First-principles data

Task: estimate the MACE-MPA-0 (machine-learned potential) result for rhombohedral RbYO$_{2}$ in R$\bar{3}$m.
Answer: ΔH$_{f}$ -2.56 eV/atom

Task: estimate the r²SCAN result for rhombohedral LiAuF$_{6}$ in R$\bar{3}$.
Answer: ΔH$_{f}$ -1.64 eV/atom

Task: estimate the optB88-vdW result for orthorhombic AlAgSSe in I2$_{1}$2$_{1}$2$_{1}$.
Answer: ΔH$_{f}$ -0.79 eV/atom

Task: estimate the N12 result for Zn2SnPbSb4 in I-4.
Answer: ΔH$_{f}$ 0.05 eV/atom

Task: estimate the BEEF-vdW result for rhombohedral MoW$_{4}$Ta$_{2}$ in R$\bar{3}$m.
Answer: ΔH$_{f}$ -0.12 eV/atom

Task: estimate the PET-MAD-S 1.6 (machine-learned potential) result for cubic Rh$_{7}$Ti in Fm$\bar{3}$m.
Answer: ΔH$_{f}$ -0.36 eV/atom

Q: What does rev-vdW-DF2 give for orthorhombic Zn$_{2}$Pd$_{3}$Mg$_{3}$ in Immm (remark: doubtful: it includes the strain energy of another functional's geometry)?
A: The ΔH$_{f}$ is -0.57 eV/atom.

Task: estimate the MS0 result for LaZrN2 in R-3m.
Answer: ΔH$_{f}$ -1.65 eV/atom

Q: What does TPSS give for Ba3SrCl4Br4 in I4mm (remark: doubtful: it includes the strain energy of another functional's geometry)?
A: The ΔH$_{f}$ is -2.50 eV/atom.

Task: estimate the mBEEF result for tetragonal Co$_{2}$LaSiGe in I4mm (remark: doubtful: it includes the strain energy of another functional's geometry).
Answer: ΔH$_{f}$ -0.63 eV/atom

Q: What does r2SCAN+rVV10 give for rhombohedral Pt$_{3}$Si$_{2}$ in R$\bar{3}$m?
A: The ΔH$_{f}$ is -0.40 eV/atom.

Q: What does PBEsol give for trigonal Mg$_{2}$SeTe in P3m1?
A: The ΔH$_{f}$ is -1.00 eV/atom.

Q: What does vdW-DF-cx give for trigonal Cs$_{3}$H$_{2}$F in P$\bar{3}$m1?
A: The ΔH$_{f}$ is -1.29 eV/atom.

Q: What does LDA give for trigonal In$_{2}$PN in P3m1 (remark: doubtful: it includes the strain energy of another functional's geometry)?
A: The ΔH$_{f}$ is -0.05 eV/atom.

Q: What does PBEsol give for Mg2Rh3In in Cmmm?
A: The ΔH$_{f}$ is -0.46 eV/atom.

Q: What does r²SCAN give for orthorhombic Sc$_{2}$Ga$_{2}$BN$_{5}$ in Imm2?
A: The ΔH$_{f}$ is -0.89 eV/atom.

Q: What does r2SCAN+rVV10 give for tetragonal Co$_{4}$Ru$_{2}$ScZrC$_{2}$ in I4/mmm?
A: The ΔH$_{f}$ is -0.24 eV/atom.

Q: What does r²SCAN give for monoclinic Ag$_{3}$Fr$_{2}$I$_{2}$Br$_{3}$ in C2/m?
A: The ΔH$_{f}$ is -1.10 eV/atom.

Task: estimate the MACE-MPA-0 (machine-learned potential) result for triclinic K$_{3}$H$_{3}$BrCl$_{2}$I$_{3}$ in P1.
Answer: ΔH$_{f}$ -1.10 eV/atom

Task: estimate the PET-MAD-S 1.6 (machine-learned potential) result for monoclinic Sn$_{2}$Cu$_{2}$Ba in C2/m.
Answer: ΔH$_{f}$ -0.40 eV/atom

Q: What does SCAN give for monoclinic PbCdSr$_{4}$P$_{2}$As$_{2}$ in Pm (remark: doubtful: it includes the strain energy of another functional's geometry)?
A: The ΔH$_{f}$ is -0.95 eV/atom.

Task: estimate the LDA result for monoclinic Pd$_{3}$Ni$_{3}$Na$_{4}$ in Cm (remark: doubtful: it includes the strain energy of another functional's geometry).
Answer: ΔH$_{f}$ 0.26 eV/atom

Q: What does LDA give for orthorhombic GaCuW$_{2}$ in Pmmm (remark: doubtful: it includes the strain energy of another functional's geometry)?
A: The ΔH$_{f}$ is 0.28 eV/atom.

Task: estimate the WC result for Zr2Nb2VN5 in P3m1 (remark: doubtful: it includes the strain energy of another functional's geometry).
Answer: ΔH$_{f}$ -1.35 eV/atom